[r2SCAN with a full core hole] InGaZnO4 quenched into the amorphous state at 3 K ps⁻¹, O atom (neighbours Ga at 1.96 Å (which has 5 O), Zn at 2.04 Å (4 O), In at 2.09 Å (5 O), In at 2.47 Å (6 O)), no defects, quench #6, broadening = 1 eV, energy calibrated to expt. ZnO peak (remark: not checked against measurements; a learned potential made the glass): peak cross-section of the O K-edge absorption (1st of 2 peaks) = 1.18 Mb, peak cross-section of the O K-edge absorption (2nd of 2 peaks) = 0.79 Mb
[LAK with a full core hole on r2SCAN geometries] amorphous indium gallium zinc oxide with an atomic ratio of In:Ga:Zn = 1:4:1, O atom (neighbours Ga at 1.95 Å (which has 5 O), Ga at 2.10 Å (5 O), In at 2.14 Å (5 O), In at 2.17 Å (6 O); 2.45 Å from the defect) at an O vacancy (charge 0; the missing O was bonded to 1 In, 2 Ga and 1 Zn; nearest metals Ga at 1.5 Å, Zn at 1.7 Å, Ga at 2.3 Å, In at 2.3 Å and Ga at 3.5 Å), smeared by 1 eV, energy axis anchored to the peak position measured for ZnO (remark: not checked against measurements; a learned potential made the glass): peak cross-section of the O K-edge absorption (1st of 4 peaks) = 1.11 Mb, peak cross-section of the O K-edge absorption (2nd of 4 peaks) = 0.62 Mb, peak cross-section of the O K-edge absorption (3rd of 4 peaks) = 0.75 Mb, peak cross-section of the O K-edge absorption (4th of 4 peaks) = 0.45 Mb
[r2SCAN with a full core hole] amorphous In-Zn oxide (In:Zn = 2:1), O atom (neighbours In at 2.14 Å (which has 5 O), In at 2.19 Å (5 O), In at 2.31 Å (4 O), In at 2.54 Å (6 O); 2.1 Å from the defect) at an O vacancy (charge 0; the missing O was bonded to 3 In; nearest metals In at 1.9 Å, In at 2.0 Å, In at 2.5 Å, Zn at 3.0 Å and Zn at 3.1 Å), 1 eV broadening, energy scale calibrated to ZnO's measured peak (remark: not checked against measurements; a learned potential made the glass): peak cross-section of the O K-edge absorption (1st of 3 peaks) = 0.97 Mb, peak cross-section of the O K-edge absorption (2nd of 3 peaks) = 0.68 Mb, peak cross-section of the O K-edge absorption (3rd of 3 peaks) = 0.41 Mb
[r2SCAN with half a core hole] a-Ga-Zn-O (cation ratio Ga:Zn = 1:5), O atom (neighbours Ga at 1.84 Å (which has 3 O), Zn at 1.98 Å (4 O), Zn at 2.01 Å (4 O), Zn at 2.26 Å (5 O); 2.86 Å from the defect) at an O vacancy (charge 0; the missing O was bonded to 2 Ga and 1 Zn; nearest metals Ga at 1.4 Å, Ga at 1.6 Å, Zn at 1.7 Å, Zn at 3.3 Å and Zn at 3.4 Å), smeared by 1 eV, energy axis anchored to the peak position measured for ZnO (remark: not checked against measurements; a learned potential made the glass): peak cross-section of the O K-edge absorption (1st of 3 peaks) = 0.92 Mb, peak cross-section of the O K-edge absorption (2nd of 3 peaks) = 1.40 Mb, peak cross-section of the O K-edge absorption (3rd of 3 peaks) = 0.42 Mb